According to r2SCAN, Mn2Fe (P-62m) has a ΔHf of 0.15 eV per atom.